Simulation summary

At the HSE06 hybrid DFT level, a gallium atom occupying a silicon lattice site paired with a nitrogen atom occupying an oxygen lattice site in alpha-quartz silicon dioxide (charge -1, spin 1/2, about C1 symmetry, nucleus: O with 2 Si at 1.60 to 1.63 Å, 2.81 Å from the atom with the most spin) shows a ¹⁷O principal hyperfine coupling constant (smallest in magnitude) of -0.91 MHz, an intermediate-magnitude principal value of the ¹⁷O hyperfine tensor of 2.33 MHz, an oxygen-17 hyperfine interaction tensor eigenvalue farthest from zero of 2.82 MHz and an A$_{iso}$^core(¹⁷O) of 0.78 MHz. At the HSE06 hybrid DFT level, Cu on Hf's site in HfZrO4 (Pc) (polar orthorhombic phase, Hf and Zr in alternate (001) planes, charge 0, spin 3/2, about C1 symmetry, nucleus: O with 1 Cu at 2.05 Å, 2 Zr at 2.13 to 2.33 Å and 1 Hf at 2.24 Å, 2.05 Å from the atom with the most spin) (remark: a lower, rearranged state exists) shows a ¹⁷O principal hyperfine coupling constant (smallest in magnitude) of -7.97 MHz, an intermediate-magnitude principal value of the ¹⁷O hyperfine tensor of -8.20 MHz, an oxygen-17 hyperfine interaction tensor eigenvalue farthest from zero of -32.6 MHz and an A$_{iso}$^core(¹⁷O) of 6.62 MHz. At the HSE06 hybrid DFT level, Au on Hf's site in monoclinic HfO2 (P21/c) (charge -2, spin 1/2, about C1 symmetry, nucleus: O with 3 Hf at 2.13 to 2.18 Å and 1 Au at 2.23 Å, 2.23 Å from the atom with the most spin) shows a ¹⁷O principal hyperfine coupling constant (smallest in magnitude) of -50.2 MHz, an intermediate-magnitude principal value of the ¹⁷O hyperfine tensor of -50.4 MHz, an oxygen-17 hyperfine interaction tensor eigenvalue farthest from zero of -112 MHz and an A$_{iso}$^core(¹⁷O) of 16.7 MHz. According to HSE06 hybrid DFT, a cobalt atom occupying a zinc lattice site in wurtzite zinc(II) oxide (charge 0, spin 3/2, about C3v symmetry, nucleus: O with 4 Zn at 1.97 to 1.98 Å, 4.98 Å from the atom with the most spin, mean of 9 alike) has a ¹⁷O principal hyperfine coupling constant (smallest in magnitude) of -0.25 MHz, an intermediate-magnitude principal value of the ¹⁷O hyperfine tensor of -0.26 MHz, an oxygen-17 hyperfine interaction tensor eigenvalue farthest from zero of -0.69 MHz and an A$_{iso}$^core(¹⁷O) of 0.05 MHz. According to HSE06 hybrid DFT, a copper atom occupying an aluminum lattice site in alpha-aluminium oxide (R$\bar{3}$c, rhombohedral) (charge 0, spin 1, about C3 symmetry, nucleus: O with 4 Al at 1.85 to 1.98 Å, 4.18 Å from the atom with the most spin, mean of 3 alike) has a ¹⁷O principal hyperfine coupling constant (smallest in magnitude) of -0.77 MHz, an intermediate-magnitude principal value of the ¹⁷O hyperfine tensor of -0.86 MHz, an oxygen-17 hyperfine interaction tensor eigenvalue farthest from zero of -3.24 MHz and an A$_{iso}$^core(¹⁷O) of 0.57 MHz. According to HSE06 hybrid DFT, Al on Si's site in HfSiO4 (I41/amd) (charge +1, spin 1, about C2 symmetry, nucleus: O with 1 Si at 1.63 Å and 2 Hf at 2.11 to 2.32 Å, 2.79 Å from the atom with the most spin, mean of 2 alike) (remark: a lower, rearranged state exists) has a ¹⁷O principal hyperfine coupling constant (smallest in magnitude) of 0.47 MHz, an intermediate-magnitude principal value of the ¹⁷O hyperfine tensor of 0.61 MHz, an oxygen-17 hyperfine interaction tensor eigenvalue farthest from zero of -8.83 MHz and an A$_{iso}$^core(¹⁷O) of 2.49 MHz. At the HSE06 hybrid DFT level, O on C's site next to a vacancy of Si in 4H-SiC (P63mc) (4H polytype, charge -1, spin 1/2, on the hexagonal site of C and the quasi-cubic site of Si, about C1 symmetry, nucleus: O with 3 Si at 1.83 Å, part of the defect, 3.52 Å from the atom with the most spin) shows a ¹⁷O principal hyperfine coupling constant (smallest in magnitude) of 0.49 MHz, an intermediate-magnitude principal value of the ¹⁷O hyperfine tensor of 0.52 MHz, an oxygen-17 hyperfine interaction tensor eigenvalue farthest from zero of -1.08 MHz and an A$_{iso}$^core(¹⁷O) of 0.25 MHz. At the HSE06 hybrid DFT level, a nitrogen atom occupying an oxygen lattice site paired with an indium vacancy in indium gallium zinc oxide (P2/m, monoclinic) (Ga and Zn ordered in rows, charge 0, spin 1, on the In site with 6 O at a mean 2.19 Å and the O site with 1 Ga and 3 In at a mean 2.15 Å, about C1 symmetry, nucleus: O with 1 N at 1.23 Å, part of the defect, 1.23 Å from the atom with the most spin) shows a ¹⁷O principal hyperfine coupling constant (smallest in magnitude) of 44.0 MHz, an intermediate-magnitude principal value of the ¹⁷O hyperfine tensor of -68.1 MHz, an oxygen-17 hyperfine interaction tensor eigenvalue farthest from zero of -81.8 MHz and an A$_{iso}$^core(¹⁷O) of 65.0 MHz. According to HSE06 hybrid DFT, a nitrogen atom occupying an oxygen lattice site in alpha-quartz germanium oxide (charge +1, spin 1, about C1 symmetry, nucleus: O with 2 Ge at 1.73 to 1.76 Å, 2.65 Å from the atom with the most spin) (remark: a lower, rearranged state exists) has a ¹⁷O principal hyperfine coupling constant (smallest in magnitude) of -6.66 MHz, an intermediate-magnitude principal value of the ¹⁷O hyperfine tensor of -8.19 MHz, an oxygen-17 hyperfine interaction tensor eigenvalue farthest from zero of -17.3 MHz and an A$_{iso}$^core(¹⁷O) of 2.61 MHz. According to HSE06 hybrid DFT, a nitrogen atom occupying an oxygen lattice site paired with interstitial hydrogen in monoclinic zirconium oxide (charge +1, spin 1/2, on the O site with 3 Zr at a mean 2.09 Å, about C1 symmetry, nucleus: O with 3 Zr at 2.05 to 2.20 Å, 2.64 Å from the atom with the most spin) (remark: this charge is never the stable one) has a ¹⁷O principal hyperfine coupling constant (smallest in magnitude) of -7.40 MHz, an intermediate-magnitude principal value of the ¹⁷O hyperfine tensor of -7.73 MHz, an oxygen-17 hyperfine interaction tensor eigenvalue farthest from zero of -39.8 MHz and an A$_{iso}$^core(¹⁷O) of 8.92 MHz. According to HSE06 hybrid DFT, Mg on Ga's site in beta-Ga2O3 (C2/m) (charge +1, spin 1, on the Ga site with 6 O at a mean 2.00 Å, about C1 symmetry, nucleus: O with 3 Ga at 1.90 to 2.05 Å, 4.64 Å from the atom with the most spin) has a ¹⁷O principal hyperfine coupling constant (smallest in magnitude) of -3.17 MHz, an intermediate-magnitude principal value of the ¹⁷O hyperfine tensor of -3.26 MHz, an oxygen-17 hyperfine interaction tensor eigenvalue farthest from zero of -99.5 MHz and an A$_{iso}$^core(¹⁷O) of 27.6 MHz. At the HSE06 hybrid DFT level, an oxygen vacancy in hexagonal lanthanum(III) oxide (charge -2, spin 1, on the O site with 4 La at a mean 2.39 Å, about C3v symmetry, nucleus: O with 4 La at 2.31 to 2.44 Å, 2.42 Å from the atom with the most spin, mean of 3 alike) shows a ¹⁷O principal hyperfine coupling constant (smallest in magnitude) of -1.34 MHz, an intermediate-magnitude principal value of the ¹⁷O hyperfine tensor of 1.76 MHz, an oxygen-17 hyperfine interaction tensor eigenvalue farthest from zero of -5.00 MHz and an A$_{iso}$^core(¹⁷O) of 2.00 MHz. According to HSE06 hybrid DFT, a magnesium atom occupying a titanium lattice site in anatase (titania) (charge -1, spin 1/2, about C2v symmetry, nucleus: O with 3 Ti at 1.93 to 1.99 Å, 2.71 Å from the atom with the most spin, mean of 4 alike) (remark: this charge is never the stable one) has a ¹⁷O principal hyperfine coupling constant (smallest in magnitude) of -2.68 MHz, an intermediate-magnitude principal value of the ¹⁷O hyperfine tensor of -2.85 MHz, an oxygen-17 hyperfine interaction tensor eigenvalue farthest from zero of -21.9 MHz and an A$_{iso}$^core(¹⁷O) of 5.27 MHz. According to HSE06 hybrid DFT, an oxygen atom occupying an arsenic lattice site paired with a gallium vacancy in ZB gallium(III) arsenide (charge 0, spin 1, about Cs symmetry, nucleus: O with 3 Ga at 2.00 Å, part of the defect, 4.43 Å from the atom with the most spin) has a ¹⁷O principal hyperfine coupling constant (smallest in magnitude) of 0.06 MHz, an intermediate-magnitude principal value of the ¹⁷O hyperfine tensor of 0.13 MHz, an oxygen-17 hyperfine interaction tensor eigenvalue farthest from zero of 0.38 MHz and an A$_{iso}$^core(¹⁷O) of 0.20 MHz. At the HSE06 hybrid DFT level, O on C's site in C (Fd-3m) (charge +1, spin 1/2, about C3v symmetry, nucleus: O with 3 C at 1.53 Å, part of the defect, 2.11 Å from the atom with the most spin) shows a ¹⁷O principal hyperfine coupling constant (smallest in magnitude) of -179 MHz, an intermediate-magnitude principal value of the ¹⁷O hyperfine tensor of -179 MHz, an oxygen-17 hyperfine interaction tensor eigenvalue farthest from zero of -212 MHz and an A$_{iso}$^core(¹⁷O) of 5.99 MHz.